Calculated properties

Crystal  Theory  Remark  Result
isolated W adatom on a pseudomorphic Ru monolayer on Rh(111)  PBEsol  the added element's arrangement is assumed  nearest Ru neighbor distance at the minimum-energy binding site 2.32 Å; adsorption height at the most stable site, measured from the clean surface's topmost atom 1.69 Å; q_Bader at the most stable adsorption site 0.53 e; adatom local spin magnetic moment, magnitude, by Hirshfeld analysis at the energetically most favourable site 0.00 μ_B; energy in the hcp hollow less that in the fcc hollow -0.348 eV
a single Rh adatom on Ru(0001)  r2SCAN+rVV10  -  nearest Ru neighbor distance at the minimum-energy binding site 2.43 Å; adsorption height at the most stable site, measured from the clean surface's topmost atom 1.79 Å; q_Bader at the most stable adsorption site -0.18 e; adatom local spin magnetic moment, magnitude, by Hirshfeld analysis at the energetically most favourable site 0.00 μ_B; energy in the hcp hollow less that in the fcc hollow -0.359 eV
single Ir adatom on a pseudomorphic Ru monolayer on Ir(111)  r2SCAN+rVV10  the program warned about an electronic state; the added element's arrangement is assumed  nearest Ru neighbor distance at the minimum-energy binding site 2.39 Å; adsorption height at the most stable site, measured from the clean surface's topmost atom 1.69 Å; q_Bader at the most stable adsorption site -0.33 e; adatom local spin magnetic moment, magnitude, by Hirshfeld analysis at the energetically most favourable site 0.00 μ_B
a single Mo adatom on one layer of pseudomorphic Ru on Cu(111)  PBEsol  the adatom is partly embedded, or the surface buckles under it; the added element's arrangement is assumed  nearest Ru neighbor distance at the minimum-energy binding site 2.36 Å; adsorption height at the most stable site, measured from the clean surface's topmost atom 1.26 Å; q_Bader at the most stable adsorption site 0.60 e; adatom local spin magnetic moment, magnitude, by Hirshfeld analysis at the energetically most favourable site 0.01 μ_B